First-principles data

Within HSE06 hybrid DFT, silicon-site beryllium neighboring a fluorine interstitial in 4H-silicon carbide (4H polytype, charge 0, spin 1/2, on the hexagonal site of Si, about Cs symmetry, nucleus: Be with 1 F at 1.52 Å and 2 C at 1.71 Å, part of the defect, 2.46 Å from the atom with the most spin) is found to have a ⁹Be hyperfine eigenvalue with the smallest magnitude of -0.54 MHz, an intermediate-magnitude principal ⁹Be hyperfine value of 2.70 MHz and a principal hyperfine value of Be-9, largest in magnitude of 2.99 MHz.